DFT results

Task: estimate the LDA result for wz-Ga0.75Sc0.25N with a cation-site Y concentration of 4.17% (σ = 0, single SQS configuration, Ga34Sc12Y2N48) (remark: not checked against measurements).
Answer: ε⊥(0) relative to c at fixed strain 10.96 and ε33^S (static) 13.51

Q: What does r2SCAN+rVV10 give for wurtzite AlN alloyed with Ca and Ti at 8.33% and 8.33% of the cation sites, respectively ((0001) epitaxial film, +3% biaxial strain, alloy modeled by one Al40Ca4Ti4N48 SQS) (remark: not checked against measurements)?
A: The ε⊥(0) relative to c at fixed strain is 9.64 and the ε33^S (static) is 12.28.

Q: What does r2SCAN+rVV10 give for wurtzite ZnO with titanium substituted on 2.08% of cation sites and a compensating cation-vacancy concentration of 2.08% of cation sites (σ = 0, single SQS configuration, Zn46TiO48) (remark: not checked against measurements)?
A: The ε⊥(0) relative to c at fixed strain is 8.92 and the ε33^S (static) is 9.95.

Task: estimate the r2SCAN result for wz-AlN with a cation-site In concentration of 16.7% ((0001) epitaxial film, -1% biaxial strain, alloy modeled by one Al40In8N48 SQS) (remark: not checked against measurements).
Answer: ε⊥(0) relative to c at fixed strain 8.25 and ε33^S (static) 9.64

Q: What does r2SCAN+rVV10 give for wurtzite AlN with Sc on 16.7% of the cation sites ((0001) film at -3% biaxial strain, one quasi-random Al40Sc8N48 cell) (remark: not checked against measurements)?
A: The ε⊥(0) relative to c at fixed strain is 8.31 and the ε33^S (static) is 9.88.

Q: What does r2SCAN give for wurtzite AlN alloyed with Zn and Ti at 8.33% and 8.33% of the cation sites, respectively ((0001) epitaxial film, +1% biaxial strain, alloy modeled by one Al40Zn4Ti4N48 SQS) (remark: not checked against measurements)?
A: The ε⊥(0) relative to c at fixed strain is 8.98 and the ε33^S (static) is 11.89.

Task: estimate the PBEsol result for wz-GaN with a cation-site B concentration of 20.8% (σ = 0, single SQS configuration, Ga38B10N48) (remark: not checked against measurements).
Answer: ε⊥(0) relative to c at fixed strain 10.28 and ε33^S (static) 12.85

Task: estimate the PBEsol result for wurtzite AlN co-doped with Zn on 4.17% of cation sites and O on 4.17% of anion sites (σ = 0, single SQS configuration, Al46Zn2N46O2).
Answer: ε⊥(0) relative to c at fixed strain 8.35 and ε33^S (static) 9.85

Q: What does r2SCAN give for wurtzite AlN with Mg on 12.5% of the cation sites and Hf on 12.5% of the cation sites, with the dopants filling adjacent basal planes in turn (stress-free, Al36Mg6Hf6N48 cell)?
A: The ε⊥(0) relative to c at fixed strain is 8.75 and the ε33^S (static) is 9.70.

Task: estimate the r2SCAN+rVV10 result for wurtzite AlN with Y on 33.3% of the cation sites ((0001) film at +2% biaxial strain, one quasi-random Al32Y16N48 cell) (remark: not checked against measurements).
Answer: ε⊥(0) relative to c at fixed strain 10.77 and ε33^S (static) 14.72

Q: What does LDA give for wz-GaN with a cation-site Lu concentration of 8.33% ((0001) epitaxial film, +1% biaxial strain, alloy modeled by one Ga44Lu4N48 SQS) (remark: not checked against measurements)?
A: The ε⊥(0) relative to c at fixed strain is 10.29 and the ε33^S (static) is 11.56.

Task: estimate the r2SCAN result for wurtzite AlN with B on 8.33% of the cation sites, with the dopants filling adjacent basal planes in turn (stress-free, Al44B4N48 cell).
Answer: ε⊥(0) relative to c at fixed strain 8.46 and ε33^S (static) 9.42

Q: What does LDA give for wurtzite GaN alloyed with Sr and Si at 4.17% and 4.17% of the cation sites, respectively (σ = 0, single SQS configuration, Ga44Sr2Si2N48) (remark: not checked against measurements)?
A: The ε⊥(0) relative to c at fixed strain is 10.10 and the ε33^S (static) is 11.16.

Task: estimate the PBEsol result for wz-GaN with a cation-site In concentration of 16.7% ((0001) epitaxial film, -2% biaxial strain, alloy modeled by one Ga40In8N48 SQS) (remark: not checked against measurements).
Answer: ε⊥(0) relative to c at fixed strain 10.23 and ε33^S (static) 11.64

Task: estimate the r2SCAN result for wurtzite AlN co-doped with Be on 4.17% of cation sites and O on 4.17% of anion sites (σ = 0, single SQS configuration, Al46Be2N46O2).
Answer: ε⊥(0) relative to c at fixed strain 7.81 and ε33^S (static) 9.12

Task: estimate the PBEsol result for wurtzite Al0.67Sc0.33N with La on 8.33% of the cation sites ((0001) film at +1% biaxial strain, one quasi-random Al28Sc16La4N48 cell) (remark: not checked against measurements).
Answer: ε⊥(0) relative to c at fixed strain 11.98 and ε33^S (static) 16.95

Q: What does LDA give for wurtzite AlN alloyed with B and Gd at 4.17% and 4.17% of the cation sites, respectively (σ = 0, single SQS configuration, Al44B2Gd2N48)?
A: The ε⊥(0) relative to c at fixed strain is 8.79 and the ε33^S (static) is 10.16.

Q: What does r2SCAN give for wurtzite ZnO with lanthanum substituted on 8.33% of cation sites and a compensating cation-vacancy concentration of 4.17% of cation sites (σ = 0, single SQS configuration, Zn42La4O48) (remark: not checked against measurements)?
A: The ε⊥(0) relative to c at fixed strain is 12.21 and the ε33^S (static) is 11.10.

Q: What does LDA give for AlN (wurtzite), Sc content 41.7% of all cation sites, Sc in alternate (0001) layers only (Al28Sc20N48 supercell, zero stress)?
A: The ε⊥(0) relative to c at fixed strain is 10.44 and the ε33^S (static) is 12.74.

Q: What does r2SCAN+rVV10 give for wurtzite AlN with Lu on 16.7% of the cation sites ((0001) film at +2% biaxial strain, one quasi-random Al40Lu8N48 cell) (remark: not checked against measurements)?
A: The ε⊥(0) relative to c at fixed strain is 8.93 and the ε33^S (static) is 11.49.

Q: What does LDA give for wurtzite GaN alloyed with Mg and Zr at 25% and 25% of the cation sites, respectively (σ = 0, single SQS configuration, Ga24Mg12Zr12N48) (remark: not checked against measurements)?
A: The ε⊥(0) relative to c at fixed strain is 11.41 and the ε33^S (static) is 16.98.

Q: What does LDA give for wurtzite AlN with B on 16.7% of the cation sites ((0001) film at 0% biaxial strain, one quasi-random Al40B8N48 cell) (remark: not checked against measurements)?
A: The ε⊥(0) relative to c at fixed strain is 8.72 and the ε33^S (static) is 10.17.

Task: estimate the r2SCAN result for wz-GaN with a cation-site Sc concentration of 66.7% (σ = 0, single SQS configuration, Sc32Ga16N48) (remark: not checked against measurements).
Answer: ε⊥(0) relative to c at fixed strain 12.09 and ε33^S (static) 35.15

Task: estimate the r2SCAN result for wurtzite AlN alloyed with Ca and Si at 12.5% and 12.5% of the cation sites, respectively (σ = 0, single SQS configuration, Al36Ca6Si6N48).
Answer: ε⊥(0) relative to c at fixed strain 8.85 and ε33^S (static) 9.92